Computed values

zinc blende GaAs (space group F-43m), As_Ga-Be_Ga pair, charge 0, spin 1/2, about Cs symmetry, nucleus: As with 4 As at 2.52 to 2.58 Å, part of the defect, 2.58 Å from the atom with the most spin
functional: DD-PBE0 on HSE06 geometries
quadrupole coupling eQVzz/h of ⁷⁵As: -18.0 MHz
net spin on the atom (in its Voronoi cell): 0.065 electrons